## hydroxylated monoclinic HfO2(-111), with 2.3 terminal OH, 2.3 bridging OH and 2.3 H2O per nm², surface O atom (bonded to Hf, and to Si of the adsorbate; accepting an H bond from O; 0.3 Å below the adsorbate-free surface's top heavy atom) beside the adsorbed product of the step O-H* + SiH(NMe2)3 → O-SiH(NMe2)2* + HNMe2, coverage 0.76 per nm²
r²SCAN ΔSCF on r²SCAN+rVV10 geometries results
remark: its lab check passed, but had no case like this; the product may have lower forms
core-level O 1s binding energy (from the vacuum level of the adsorbate-free surface, calibrated to one measured line): 535.47 eV
core-level O 1s binding-energy shift (relative to the substrate's own line): 0.73 eV
initial-state part of the O 1s shift (relative to the substrate's own line): 0.12 eV
final-state (screening) part of the O 1s shift (relative to the substrate's own line): 0.61 eV

## α-cristobalite SiO2(101) with 4.9 Q³ silanols/nm², surface O atom (bonded to Si, and to Zn of the adsorbate; 0.2 Å below the adsorbate-free surface's top heavy atom) beside the adsorbed product of the step O-ZnMe* + O3 → O-Zn(OOOMe)* (earlier: ZnMe2 binds at O-H and loses Me as CH4), adsorbate coverage of 0.61 per nm²
HSE06 ΔSCF on r²SCAN+rVV10 geometries results
remark: its lab check passed, but had no case like this; the product may have lower forms
core-level O 1s binding energy (from the vacuum level of the adsorbate-free surface, calibrated to one measured line): 536.37 eV
core-level O 1s binding-energy shift (relative to the substrate's own line): -1.58 eV

## hydroxylated (0001) surface of α-Al2O3 with a bridging OH density of 15.3 nm⁻², O atom (in CH3AlClO3; bonded to 2 O; accepting an H bond from O) of the adsorbed product of the step O-AlMeCl* + O3 → O-AlCl(OOOMe)* (earlier: AlMe2Cl monomer binds at O-H and loses Me as CH4), adsorbate coverage of 0.73 per nm²
HSE06 ΔSCF on r²SCAN+rVV10 geometries results
remark: its lab check passed, but had no case like this; the product may have lower forms; less sure, as electrons probably drifted into a level that the hole pulls down
core-level O 1s binding energy (from the vacuum level of the adsorbate-free surface, calibrated to one measured line): 538.81 eV
core-level O 1s binding-energy shift (relative to the substrate's own line): 4.65 eV